an isolated pair of neutral Se and Hg atoms, lowest electronic state found, spin-unrestricted | scalar-relativistic r²SCAN | spin-squared expectation value ⟨S²⟩ at 2.4 Å 2.01
an isolated pair of neutral Br and Ru atoms, lowest electronic state found, spin-unrestricted | scalar-relativistic r²SCAN | spin-squared expectation value ⟨S²⟩ at 0.7 Å 0.76 | spin-squared expectation value ⟨S²⟩ at 0.8 Å 0.76 | spin-squared expectation value ⟨S²⟩ at 0.9 Å 0.75 | spin-squared expectation value ⟨S²⟩ at 1 Å 3.76 | spin-squared expectation value ⟨S²⟩ at 1.1 Å 3.76 | spin-squared expectation value ⟨S²⟩ at 1.2 Å 3.76
an isolated pair of neutral Li and Cd atoms, lowest electronic state found, spin-unrestricted | scalar-relativistic r²SCAN | spin-squared expectation value ⟨S²⟩ at 2.4 Å 0.76 | spin-squared expectation value ⟨S²⟩ at 2.6 Å 0.76
K + Cr system (two neutral atoms in free space), lowest-energy spin-unrestricted solution found | scalar-relativistic r²SCAN | spin-squared expectation value ⟨S²⟩ at 1.8 Å 8.86 | spin-squared expectation value ⟨S²⟩ at 2 Å 8.90 | spin-squared expectation value ⟨S²⟩ at 2.2 Å 8.92 | spin-squared expectation value ⟨S²⟩ at 2.4 Å 8.93 | spin-squared expectation value ⟨S²⟩ at 2.6 Å 8.94 | spin-squared expectation value ⟨S²⟩ at 2.8 Å 8.98
Ge + Kr system (two neutral atoms in free space), lowest-energy spin-unrestricted solution found | scalar-relativistic r²SCAN | spin-squared expectation value ⟨S²⟩ at 0.6 Å 6.01 | spin-squared expectation value ⟨S²⟩ at 0.7 Å 2.02 | spin-squared expectation value ⟨S²⟩ at 0.8 Å 2.01 | spin-squared expectation value ⟨S²⟩ at 0.9 Å 2.01 | spin-squared expectation value ⟨S²⟩ at 1 Å 2.01 | spin-squared expectation value ⟨S²⟩ at 1.1 Å 2.01
H + Lu system (two neutral atoms in free space), lowest-energy spin-unrestricted solution found | scalar-relativistic r²SCAN | spin-squared expectation value ⟨S²⟩ at 0.07 Å 2.02 | spin-squared expectation value ⟨S²⟩ at 0.1 Å 2.10 | spin-squared expectation value ⟨S²⟩ at 0.125 Å 2.10 | spin-squared expectation value ⟨S²⟩ at 0.15 Å 2.10 | spin-squared expectation value ⟨S²⟩ at 0.2 Å 2.08 | spin-squared expectation value ⟨S²⟩ at 0.25 Å 2.07
O + Pt system (two neutral atoms in free space), lowest-energy spin-unrestricted solution found | scalar-relativistic r²SCAN | spin-squared expectation value ⟨S²⟩ at 0.5 Å 2.02 | spin-squared expectation value ⟨S²⟩ at 0.6 Å 2.02 | spin-squared expectation value ⟨S²⟩ at 0.7 Å 2.02 | spin-squared expectation value ⟨S²⟩ at 0.8 Å 2.01 | spin-squared expectation value ⟨S²⟩ at 0.9 Å 2.00 | spin-squared expectation value ⟨S²⟩ at 1 Å 2.01
P + Hf system (two neutral atoms in free space), lowest-energy spin-unrestricted solution found | scalar-relativistic r²SCAN | spin-squared expectation value ⟨S²⟩ at 0.6 Å 0.75 | spin-squared expectation value ⟨S²⟩ at 0.7 Å 0.76 | spin-squared expectation value ⟨S²⟩ at 0.8 Å 0.75 | spin-squared expectation value ⟨S²⟩ at 0.9 Å 0.75 | spin-squared expectation value ⟨S²⟩ at 1 Å 3.76 | spin-squared expectation value ⟨S²⟩ at 1.1 Å 3.76
isolated neutral Sn–Sn atom pair, lowest-energy spin-unrestricted solution found | scalar-relativistic r²SCAN | spin-squared expectation value ⟨S²⟩ at 0.35 Å 0.00 | spin-squared expectation value ⟨S²⟩ at 0.4 Å 0.00 | spin-squared expectation value ⟨S²⟩ at 0.45 Å 0.00 | spin-squared expectation value ⟨S²⟩ at 0.5 Å 2.01 | spin-squared expectation value ⟨S²⟩ at 0.6 Å 2.01 | spin-squared expectation value ⟨S²⟩ at 0.7 Å 2.01
Rh + Ba system (two neutral atoms in free space), lowest-energy spin-unrestricted solution found | scalar-relativistic r²SCAN | spin-squared expectation value ⟨S²⟩ at 0.35 Å 0.75 | spin-squared expectation value ⟨S²⟩ at 0.4 Å 0.75 | spin-squared expectation value ⟨S²⟩ at 0.45 Å 0.75 | spin-squared expectation value ⟨S²⟩ at 0.5 Å 0.75 | spin-squared expectation value ⟨S²⟩ at 0.6 Å 3.76 | spin-squared expectation value ⟨S²⟩ at 0.7 Å 3.76
Na + Pb system (two neutral atoms in free space), lowest-energy spin-unrestricted solution found | scalar-relativistic r²SCAN | spin-squared expectation value ⟨S²⟩ at 0.25 Å 0.75 | spin-squared expectation value ⟨S²⟩ at 0.3 Å 0.75 | spin-squared expectation value ⟨S²⟩ at 0.35 Å 0.76 | spin-squared expectation value ⟨S²⟩ at 0.4 Å 0.76 | spin-squared expectation value ⟨S²⟩ at 0.45 Å 0.76 | spin-squared expectation value ⟨S²⟩ at 0.5 Å 0.76
Ni + Hf system (two neutral atoms in free space), lowest-energy spin-unrestricted solution found | scalar-relativistic r²SCAN | spin-squared expectation value ⟨S²⟩ at 1.3 Å 2.23 | spin-squared expectation value ⟨S²⟩ at 1.4 Å 2.05 | spin-squared expectation value ⟨S²⟩ at 1.5 Å 2.02 | spin-squared expectation value ⟨S²⟩ at 1.6 Å 2.02 | spin-squared expectation value ⟨S²⟩ at 1.8 Å 2.03 | spin-squared expectation value ⟨S²⟩ at 2 Å 0.78
Si + Rb system (two neutral atoms in free space), lowest-energy spin-unrestricted solution found | scalar-relativistic r²SCAN | spin-squared expectation value ⟨S²⟩ at 1.1 Å 0.77 | spin-squared expectation value ⟨S²⟩ at 1.2 Å 0.77 | spin-squared expectation value ⟨S²⟩ at 1.3 Å 0.77 | spin-squared expectation value ⟨S²⟩ at 1.4 Å 0.77 | spin-squared expectation value ⟨S²⟩ at 1.5 Å 0.77 | spin-squared expectation value ⟨S²⟩ at 1.6 Å 0.77
Al + Sb system (two neutral atoms in free space), lowest-energy spin-unrestricted solution found | scalar-relativistic r²SCAN | spin-squared expectation value ⟨S²⟩ at 0.6 Å 2.01 | spin-squared expectation value ⟨S²⟩ at 0.7 Å 0.00 | spin-squared expectation value ⟨S²⟩ at 0.8 Å 0.00 | spin-squared expectation value ⟨S²⟩ at 0.9 Å 0.00 | spin-squared expectation value ⟨S²⟩ at 1 Å 0.00 | spin-squared expectation value ⟨S²⟩ at 1.1 Å 0.00
B + W system (two neutral atoms in free space), lowest-energy spin-unrestricted solution found | scalar-relativistic r²SCAN | spin-squared expectation value ⟨S²⟩ at 1 Å 3.82 | spin-squared expectation value ⟨S²⟩ at 1.1 Å 3.84 | spin-squared expectation value ⟨S²⟩ at 1.2 Å 3.85 | spin-squared expectation value ⟨S²⟩ at 1.3 Å 1.14 | spin-squared expectation value ⟨S²⟩ at 1.4 Å 1.33 | spin-squared expectation value ⟨S²⟩ at 1.5 Å 1.53
Se + Rb system (two neutral atoms in free space), lowest-energy spin-unrestricted solution found | scalar-relativistic r²SCAN | spin-squared expectation value ⟨S²⟩ at 1.3 Å 0.75 | spin-squared expectation value ⟨S²⟩ at 1.4 Å 0.75 | spin-squared expectation value ⟨S²⟩ at 1.5 Å 0.75 | spin-squared expectation value ⟨S²⟩ at 1.6 Å 0.75 | spin-squared expectation value ⟨S²⟩ at 1.8 Å 0.75 | spin-squared expectation value ⟨S²⟩ at 2 Å 0.75